{"compound": "trigonal aluminum molybdenum carbide AlMoC", "space_group": "P31m", "method": "PBEsol", "density of states within about 0.2 eV of the Fermi level [states/eV per atom]": 0.651}
{"compound": "Al3NPSb", "space_group": "Cm", "system": "+1% uniaxial strain along [100]", "method": "PBEsol", "density of states within about 0.2 eV of the Fermi level [states/eV per atom]": 0.180, "energy relative to the unstrained cell [meV/atom]": 0.787, "uniaxial stress, positive in tension [GPa]": 1.366}
{"compound": "trigonal Pd3TeSe5", "space_group": "P3m1", "method": "optB86b-vdW", "density of states within about 0.2 eV of the Fermi level [states/eV per atom]": 0.433}
{"compound": "hcp copper", "method": "LDA", "density of states within about 0.2 eV of the Fermi level [states/eV per atom]": 0.315, "mean Fermi velocity [10⁵ m/s]": 9.731, "energy relative to the I4/mmm structure [meV/atom]": -32.16}
{"compound": "Sb2GaAs3", "space_group": "P3m1", "system": "on the lattice of In2GaAs3", "method": "PBEsol", "density of states within about 0.2 eV of the Fermi level [states/eV per atom]": 0.409}
{"compound": "tetragonal cobalt silver antimonide Co3Ag3Sb2", "space_group": "P4mm", "method": "PBE", "density of states within about 0.2 eV of the Fermi level [states/eV per atom]": 0.965, "spin polarisation near the Fermi level [%]": -52.08, "largest spin moment on one atom [μB]": 1.579}
{"compound": "MgHfHg6", "space_group": "P-6m2", "method": "PBEsol", "density of states within about 0.2 eV of the Fermi level [states/eV per atom]": 0.497}
{"compound": "rhombohedral Sn6PAs3", "space_group": "R-3m", "system": "using the Cd6PAs3 cell parameters", "method": "PBE+D3(BJ)", "remark": "doubtful", "density of states within about 0.2 eV of the Fermi level [states/eV per atom]": 0.353}
{"compound": "orthorhombic LiZrNbAu intermetallic", "space_group": "Pmm2", "method": "LDA", "density of states within about 0.2 eV of the Fermi level [states/eV per atom]": 0.797}
{"compound": "Ru5Rh", "space_group": "C2/m", "system": "+0.8% biaxial strain in the (001) plane", "method": "r2SCAN", "density of states within about 0.2 eV of the Fermi level [states/eV per atom]": 1.041, "energy relative to the unstrained cell [meV/atom]": 3.759, "mean in-plane stress, positive in tension [GPa]": 5.688}
{"compound": "CuTiO2", "space_group": "R-3m", "method": "r²SCAN+rVV10", "density of states within about 0.2 eV of the Fermi level [states/eV per atom]": 0.560, "mean Fermi velocity [10⁵ m/s]": 3.014}
{"compound": "monoclinic Ag2In3 intermetallic", "space_group": "C2/m", "system": "under an applied pressure of 2 GPa", "method": "PBEsol", "remark": "doubtful: the k-mesh, or the interpolation on it, may be too coarse", "density of states within about 0.2 eV of the Fermi level [states/eV per atom]": 0.357}
{"compound": "rhombohedral zirconium nickel silicide ZrNiSi4", "space_group": "R-3m", "system": "using the TiNiSi4 cell parameters", "method": "PBEsol", "density of states within about 0.2 eV of the Fermi level [states/eV per atom]": 0.241}
{"compound": "hexagonal close-packed thulium", "system": "uniaxial [11-20] strain of -3%", "method": "PBE", "remark": "doubtful", "density of states within about 0.2 eV of the Fermi level [states/eV per atom]": 11.01}
{"compound": "rhombohedral manganese telluride Mn2Te3", "space_group": "R-3c", "system": "under biaxial strain of -1.6% in the (0001) plane", "method": "PBEsol", "density of states within about 0.2 eV of the Fermi level [states/eV per atom]": 0.736, "largest spin moment on one atom [μB]": 2.638, "energy relative to the unstrained cell [meV/atom]": 2.745, "mean in-plane stress, positive in tension [GPa]": -1.312}
{"compound": "orthorhombic PtPdGeSi", "space_group": "Pmc21", "system": "uniaxial [001] strain of +1.6%", "method": "PBE+SOC", "density of states within about 0.2 eV of the Fermi level [states/eV per atom]": 0.253}
{"compound": "tetragonal BaMgPCl", "space_group": "P4/nmm", "method": "RPBE", "density of states within about 0.2 eV of the Fermi level [states/eV per atom]": 0.113}
{"compound": "Ti3P2S3", "space_group": "P-62m", "system": "-0.5% biaxial strain in the (0001) plane", "method": "PBE", "density of states within about 0.2 eV of the Fermi level [states/eV per atom]": 0.294, "energy relative to the unstrained cell [meV/atom]": 0.858, "mean in-plane stress, positive in tension [GPa]": -1.479}
{"compound": "monoclinic iridium cobalt nickel silicide IrCoNi2Si4", "space_group": "Pm", "system": "under biaxial strain of +1.2% in the (001) plane", "method": "SCAN", "density of states within about 0.2 eV of the Fermi level [states/eV per atom]": 0.324}
{"compound": "tetragonal TlGaBi2 intermetallic", "space_group": "P4/mmm", "system": "uniaxial [100] strain of -1.6%", "method": "LAK", "density of states within about 0.2 eV of the Fermi level [states/eV per atom]": 0.484, "uniaxial stress, positive in tension [GPa]": -0.442}
{"compound": "tetragonal Hf2GeSiTe2", "space_group": "P-4m2", "method": "PBEsol", "remark": "doubtful", "density of states within about 0.2 eV of the Fermi level [states/eV per atom]": 0.108}
{"compound": "B20 MnSi", "space_group": "P213", "method": "PBE", "density of states within about 0.2 eV of the Fermi level [states/eV per atom]": 0.620, "spin polarisation near the Fermi level [%]": -49.09, "largest spin moment on one atom [μB]": 1.004, "measured": "ordered moment = 0.4 μB (B20, for Mn, approximate, low-temperature helical phase)"}
{"compound": "monoclinic TiTa2W3 intermetallic", "space_group": "P2/m", "system": "under biaxial strain of +2.4% in the (100) plane", "method": "PBE", "density of states within about 0.2 eV of the Fermi level [states/eV per atom]": 1.058, "energy relative to the unstrained cell [meV/atom]": 20.46, "mean in-plane stress, positive in tension [GPa]": 7.874}
{"compound": "alpha′-Ag3In", "space_group": "Pm-3m", "method": "WC", "remark": "doubtful", "density of states within about 0.2 eV of the Fermi level [states/eV per atom]": 0.297}
{"compound": "rhombohedral TlGaPAs", "space_group": "R3m", "method": "PBE", "remark": "doubtful", "density of states within about 0.2 eV of the Fermi level [states/eV per atom]": 0.059}
{"compound": "hexagonal yttrium manganese cobalt oxide Y2MnCoO6", "space_group": "P-6m2", "method": "PBEsol", "remark": "not the ground state", "density of states within about 0.2 eV of the Fermi level [states/eV per atom]": 0.444, "spin polarisation near the Fermi level [%]": -71.05, "largest spin moment on one atom [μB]": 3.006}
{"compound": "1T-platinum diselenide", "method": "LDA", "density of states within about 0.2 eV of the Fermi level [states/eV per atom]": 0.258}
{"compound": "Ca3Hg2", "space_group": "P4/mbm", "system": "+1.5% biaxial strain in the (110) plane", "method": "PBE+D3(BJ)", "density of states within about 0.2 eV of the Fermi level [states/eV per atom]": 0.775}
{"compound": "WCu", "space_group": "Pmma", "system": "on the lattice of WIr", "method": "LDA", "density of states within about 0.2 eV of the Fermi level [states/eV per atom]": 0.666, "mean Fermi velocity [10⁵ m/s]": 4.369}
{"compound": "tetragonal dizirconium silicide", "space_group": "I4/mcm", "system": "under biaxial strain of +4.5% in the (001) plane", "method": "LDA", "density of states within about 0.2 eV of the Fermi level [states/eV per atom]": 0.463}
{"compound": "trigonal Pt3S4Se2", "space_group": "P-3m1", "method": "PBE+SOC", "remark": "doubtful", "density of states within about 0.2 eV of the Fermi level [states/eV per atom]": 0.149}
{"compound": "zirconium monochloride", "system": "2D form, -0.8% equibiaxial in-plane strain", "method": "LDA", "density of states within about 0.2 eV of the Fermi level [states/eV per atom]": 0.268, "energy relative to the unstrained cell [meV/atom]": 1.395, "mean in-plane stress, positive in tension [N/m]": -1.191}